DFT results

PBEsol gives the neutral Zr vacancy in Zr<sub>2</sub>MoSi<sub>6</sub> in C222, No. 21 (36-site supercell, all Δμ = 0 relative to the elemental phases) a formation energy of 4.22 eV.